Simulation summary

Ni3Pt5 [Cmmm], (221) surface by DFT-r2SCAN => adsorption energy of H by r2SCAN -0.43 eV, adsorption energy of S by r2SCAN -1.75 eV, adsorption energy of H less that of S by r2SCAN 1.32 eV
CuBeTe₂(112) slab [I-42d] by DFT-r2SCAN => adsorption energy of H by r2SCAN -0.13 eV
Pd₄AsS₇(001) slab [P1], slab: large by DFT-r2SCAN => adsorption energy of H by r2SCAN -0.10 eV, adsorption energy of S by r2SCAN 0.96 eV, adsorption energy of H less that of S by r2SCAN -1.06 eV
CrNb₁₀VAsTe₁₅(001) slab [Pm] by DFT-r2SCAN => adsorption energy of H by r2SCAN -1.01 eV, adsorption energy of N by r2SCAN -1.95 eV, adsorption energy of H less that of N by r2SCAN 0.94 eV
PtTl(10-10) slab [P6₃/mmc], slab: large by DFT-r2SCAN => adsorption energy of H by r2SCAN -0.54 eV, adsorption energy of S by r2SCAN -0.24 eV, adsorption energy of H less that of S by r2SCAN -0.30 eV
FeCoSn₂(010) slab [P2/m] by DFT-r2SCAN => adsorption energy of H by r2SCAN -0.72 eV, adsorption energy of O by r2SCAN -0.35 eV, adsorption energy of H less that of O by r2SCAN -0.37 eV
Pd₂PtGe(011) slab [Pnma], slab: large by DFT-r2SCAN => adsorption energy of H by r2SCAN -0.59 eV, adsorption energy of S by r2SCAN -1.10 eV, adsorption energy of H less that of S by r2SCAN 0.50 eV
TaGe₂(11-21) slab [P6₂22], slab: large by DFT-r2SCAN => adsorption energy of H by r2SCAN -0.36 eV